DFT results

Q: What does HSE06 give for intermetallic Au$_3$AgBi$_2$In$_2$ (Pmmm) (remark: doubtful: the cell and its end members may not have kept one structure)?
A: The formation energy referenced to the Pmmm phases of Au$_3$Ag$_3$In$_2$ and Au$_3$Bi$_3$In$_2$ is 39.65 meV/atom.

Q: What does r²SCAN give for niobium selenide (NbSe$_2$) (P6$_3$/mmc)?
A: The DOS within ~0.4 eV of E$_F$ is 0.606 states/eV per atom.

Task: estimate the PBEsol result for ordered ScZrSe$_{0.5}$S$_{2.5}$ (Pm).
Answer: DOS within ~0.4 eV of E$_F$ 0.286 states/eV per atom, G$_H$ 37.99 GPa, E$_{Hill}$ 89.54 GPa, maximum zone-centre vibrational frequency of the computational cell 351.1 cm-1, formation energy referenced to the P$\bar{6}$c2 phases of ScZrSe$_3$ and ScZrS$_3$ 2.066 meV/atom and Voigt-Reuss-Hill Poisson ratio ν$_{VRH}$ 0.178

Q: What does LDA give for a (10$\bar{1}$0) slab of 4H-SiC (film thickness: 5.3 Å, termination: H)?
A: The EA is 1.87 eV.

Task: estimate the LDA result for a two-dimensional structure of gallium aluminum telluride (GaAl$_2$Te$_3$) (C2/m) (1-layer).
Answer: EA 3.28 eV

Task: estimate the HISS result for a (100) slab of EuHBr (P4/nmm) (thickness t = 4.1 Å).
Answer: largest local magnetic moment (spin contribution) 6.810 μ_B

Task: estimate the MACE-MPA-0 (machine-learned potential) result for neutral antisite W on the Hf sublattice (W$_{Hf}$) (site 2 of 3) in hafnium titanium tungsten carbide (Hf$_3$Ti$_2$W$_3$C$_4$) (P3m1) (48-atom supercell, elemental reference states).
Answer: defect formation energy 0.39 eV

Task: estimate the HSE06 result for Cd substituting for Bi in Pd3Bi2MnO8 (P-1) (1 in 4) (remark: doubtful: it includes the strain energy of another functional's geometry).
Answer: substitution energy E$_{sub}$ 0.66 eV

Task: estimate the r²SCAN+rVV10 result for a (100) slab of Sr$_2$MnO$_3$Cl (P4/nmm) (thickness t = 5.8 Å).
Answer: magnetization M 0.57 μB/atom

Task: estimate the SevenNet-l3i5 (machine-learned potential) result for substitutional In on the Si site (In$_{Si}$) (site 3 of 3) in beta′-Mg$_9$Si$_5$ (sublattice concentration 1/10).
Answer: substitution energy E$_{sub}$ 0.17 eV

Task: estimate the SOGGA result for a neutral C vacancy (site 1 of 3) in Ti5Nb3C4 (Cm) (24-atom cell).
Answer: DOS within ~0.4 eV of E$_F$ 0.725 states/eV per atom

Q: What does LDA give for substitutional Bi on the Mo site (Bi$_{Mo}$) (next to 6 S) in TiMoS$_3$Te (P3m1) (sublattice concentration 1/6)?
A: The DOS within ~0.4 eV of E$_F$ is 0.472 states/eV per atom.